Relaxed structures from a DFT study of the step Pt(MeCp)Me3 → Pt(MeCp)Me2* + Me* on bare Ir(111)

They can include metastable forms, forms that only their symmetry keeps from distorting, and reference structures, such as a clean host or a free molecule. Many lattices were held, and may come from another functional. Learned potentials proposed many of the starting structures, and made any amorphous part.

A slab (9 C, 16 H, 64 Ir and 1 Pt atoms), relaxed in r2SCAN+rVV10 with the first 32 atoms held:
90
Lattice="10.8437 0 0 -5.4218 9.3909 0 0 0 21" pbc="T T F"
Ir 0 1.565 4.75
Ir 2.711 1.565 4.75
Ir 5.422 1.565 4.75
Ir 8.133 1.565 4.75
Ir -1.355 3.913 4.75
Ir 1.355 3.913 4.75
Ir 4.066 3.913 4.75
Ir 6.777 3.913 4.75
Ir -2.711 6.261 4.75
Ir 0 6.261 4.75
Ir 2.711 6.261 4.75
Ir 5.422 6.261 4.75
Ir -4.066 8.608 4.75
Ir -1.355 8.608 4.75
Ir 1.355 8.608 4.75
Ir 4.066 8.608 4.75
Ir 1.355 0.783 6.963
Ir 4.066 0.783 6.963
Ir 6.777 0.783 6.963
Ir 9.488 0.783 6.963
Ir 0 3.13 6.963
Ir 2.711 3.13 6.963
Ir 5.422 3.13 6.963
Ir 8.133 3.13 6.963
Ir -1.356 5.478 6.963
Ir 1.355 5.478 6.963
Ir 4.066 5.478 6.963
Ir 6.777 5.478 6.963
Ir -2.711 7.826 6.963
Ir 0 7.826 6.963
Ir 2.711 7.826 6.963
Ir 5.422 7.826 6.963
Ir 2.715 0.001 9.158
Ir 5.432 -0.001 9.158
Ir 8.146 0.005 9.164
Ir 4.078 2.339 9.157
Ir 6.788 2.335 9.175
Ir 9.488 2.334 9.168
Ir 1.361 2.352 9.164
Ir -2.7 4.688 9.159
Ir 0.015 4.689 9.175
Ir 2.709 4.682 9.17
Ir 5.425 4.692 9.162
Ir -4.065 7.041 9.153
Ir -1.349 7.047 9.171
Ir 1.363 7.038 9.154
Ir 4.068 7.048 9.172
Ir 5.418 9.385 9.169
Ir 0.026 1.571 11.311
Ir 2.712 1.563 11.327
Ir -1.362 3.917 11.335
Ir 4.088 3.904 11.336
Ir 6.78 3.923 11.342
Ir 2.713 6.246 11.331
Ir -2.713 6.255 11.342
Ir 0.005 6.253 11.339
Ir 5.434 6.253 11.341
Ir -4.056 8.595 11.339
Ir 1.369 8.565 11.318
Ir 5.419 1.577 11.375
Ir 8.143 1.572 11.444
Ir -1.383 8.602 11.381
Ir 4.062 8.599 11.45
Ir 1.364 3.906 11.485
C 8.422 1.123 13.532
Pt -0.013 9.099 13.496
C 1.322 3.833 13.599
C 3.72 9.195 13.57
H 4.8 9.2 13.758
H 9.005 1.993 13.853
H 0.859 2.901 13.934
H 2.848 6.277 13.907
H 2.345 3.877 13.984
H 0.746 4.679 13.984
H 4.363 1.967 14.323
C 7.226 0.934 14.372
H -1.885 7.445 14.36
C 2.958 8.32 14.415
H 3.207 0.64 14.641
H -0.253 6.751 14.596
C 4.251 0.952 14.712
H 4.361 6.726 14.667
C 3.284 6.913 14.704
C -0.873 7.644 14.716
H 6.684 1.781 14.775
C 1.843 9.024 14.943
H 2.864 6.576 15.654
H 4.589 0.896 15.751
H -0.897 7.958 15.762
H 1.287 8.685 15.809

A slab (9 C, 16 H, 64 Ir and 1 Pt atoms), relaxed in rev-vdW-DF2 with the first 32 atoms held:
90
Lattice="10.8437 0 0 -5.4218 9.3909 0 0 0 21" pbc="T T F"
Ir 0 1.565 4.75
Ir 2.711 1.565 4.75
Ir 5.422 1.565 4.75
Ir 8.133 1.565 4.75
Ir -1.355 3.913 4.75
Ir 1.355 3.913 4.75
Ir 4.066 3.913 4.75
Ir 6.777 3.913 4.75
Ir -2.711 6.261 4.75
Ir 0 6.261 4.75
Ir 2.711 6.261 4.75
Ir 5.422 6.261 4.75
Ir -4.066 8.608 4.75
Ir -1.355 8.608 4.75
Ir 1.355 8.608 4.75
Ir 4.066 8.608 4.75
Ir 1.355 0.783 6.963
Ir 4.066 0.783 6.963
Ir 6.777 0.783 6.963
Ir 9.488 0.783 6.963
Ir 0 3.13 6.963
Ir 2.711 3.13 6.963
Ir 5.422 3.13 6.963
Ir 8.133 3.13 6.963
Ir -1.356 5.478 6.963
Ir 1.355 5.478 6.963
Ir 4.066 5.478 6.963
Ir 6.777 5.478 6.963
Ir -2.711 7.826 6.963
Ir 0 7.826 6.963
Ir 2.711 7.826 6.963
Ir 5.422 7.826 6.963
Ir 2.714 0 9.173
Ir 5.43 -0.001 9.174
Ir 8.144 0.006 9.18
Ir 4.078 2.34 9.173
Ir 6.786 2.336 9.191
Ir 9.486 2.336 9.183
Ir 1.36 2.353 9.18
Ir -2.702 4.689 9.174
Ir 0.014 4.689 9.189
Ir 2.708 4.682 9.186
Ir 5.424 4.693 9.177
Ir -1.35 7.047 9.185
Ir 1.362 7.038 9.169
Ir 4.067 7.049 9.188
Ir 6.777 7.041 9.168
Ir 5.417 9.385 9.183
Ir 0.023 1.571 11.339
Ir 1.368 8.568 11.348
Ir 2.711 1.564 11.356
Ir 5.418 1.575 11.405
Ir -1.363 3.917 11.363
Ir 4.085 3.905 11.365
Ir 6.779 3.923 11.371
Ir 2.712 6.246 11.361
Ir -2.714 6.256 11.372
Ir 0.003 6.254 11.368
Ir 5.432 6.254 11.371
Ir -4.058 8.597 11.368
Ir -1.383 8.602 11.409
Ir 8.141 1.573 11.471
Ir 1.362 3.907 11.516
Ir 4.062 8.601 11.479
Pt -0.007 9.117 13.542
C 8.416 1.131 13.564
C 1.311 3.834 13.64
C 3.717 9.198 13.601
H 4.802 9.212 13.803
H 9.007 2.005 13.891
H 2.89 6.274 13.912
H 0.844 2.893 13.972
H 2.341 3.879 14.029
H 0.727 4.686 14.023
C 7.213 0.945 14.408
H 4.36 1.995 14.384
H -1.908 7.467 14.414
C 2.951 8.32 14.455
H -0.27 6.745 14.631
H 3.187 0.658 14.679
C 3.282 6.911 14.745
C 4.238 0.97 14.767
H 6.689 1.804 14.831
H 4.371 6.733 14.754
C -0.883 7.651 14.765
C 1.838 9.03 14.99
H 2.822 6.553 15.679
H 4.569 0.9 15.816
H -0.892 7.962 15.821
H 1.296 8.698 15.878

A slab (9 C, 16 H, 64 Ir and 1 Pt atoms), relaxed in PBEsol with the first 32 atoms held:
90
Lattice="10.8437 0 0 -5.4218 9.3909 0 0 0 21" pbc="T T F"
Ir 0 1.565 4.75
Ir 2.711 1.565 4.75
Ir 5.422 1.565 4.75
Ir 8.133 1.565 4.75
Ir -1.355 3.913 4.75
Ir 1.355 3.913 4.75
Ir 4.066 3.913 4.75
Ir 6.777 3.913 4.75
Ir -2.711 6.261 4.75
Ir 0 6.261 4.75
Ir 2.711 6.261 4.75
Ir 5.422 6.261 4.75
Ir -4.066 8.608 4.75
Ir -1.355 8.608 4.75
Ir 1.355 8.608 4.75
Ir 4.066 8.608 4.75
Ir 1.355 0.783 6.963
Ir 4.066 0.783 6.963
Ir 6.777 0.783 6.963
Ir 9.488 0.783 6.963
Ir 0 3.13 6.963
Ir 2.711 3.13 6.963
Ir 5.422 3.13 6.963
Ir 8.133 3.13 6.963
Ir -1.356 5.478 6.963
Ir 1.355 5.478 6.963
Ir 4.066 5.478 6.963
Ir 6.777 5.478 6.963
Ir -2.711 7.826 6.963
Ir 0 7.826 6.963
Ir 2.711 7.826 6.963
Ir 5.422 7.826 6.963
Ir 2.714 0.001 9.145
Ir 4.077 2.339 9.145
Ir -2.701 4.69 9.144
Ir 5.423 4.694 9.146
Ir -4.066 7.042 9.14
Ir 1.362 7.036 9.141
Ir 0.008 9.389 9.148
Ir 8.143 0.007 9.154
Ir 6.785 2.335 9.161
Ir 9.486 2.335 9.154
Ir 1.36 2.353 9.153
Ir 0.014 4.689 9.16
Ir 2.708 4.681 9.157
Ir -1.349 7.047 9.155
Ir 4.065 7.05 9.159
Ir 5.418 9.386 9.154
Ir 0.024 1.569 11.289
Ir 2.71 1.564 11.304
Ir -1.367 3.918 11.308
Ir 4.088 3.905 11.31
Ir 6.778 3.926 11.312
Ir 2.714 6.245 11.311
Ir -2.712 6.257 11.314
Ir 0.001 6.254 11.312
Ir 5.434 6.254 11.314
Ir -4.057 8.596 11.313
Ir 1.367 8.563 11.297
Ir 5.417 1.579 11.351
Ir 8.142 1.575 11.406
Ir 1.36 3.907 11.435
Ir -1.379 8.603 11.358
Ir 4.062 8.602 11.414
C 8.38 1.117 13.478
C 1.296 3.845 13.54
Pt 0.009 9.166 13.469
C 3.652 9.175 13.501
H 2.827 6.298 13.686
H 4.74 9.168 13.711
H 8.991 1.974 13.819
H 0.814 2.912 13.878
H 2.324 3.879 13.937
H 0.721 4.706 13.92
C 7.171 0.949 14.316
H 4.387 2.027 14.322
H -1.923 7.558 14.308
C 2.87 8.301 14.339
H -0.303 6.801 14.531
H 4.256 6.69 14.639
C 3.172 6.888 14.588
H 3.232 0.683 14.653
C 4.284 1.001 14.71
C -0.896 7.721 14.667
H 6.684 1.817 14.769
C 1.773 9.027 14.891
H 2.651 6.479 15.468
H -0.908 8.025 15.727
H 4.64 0.938 15.754
H 1.253 8.707 15.8
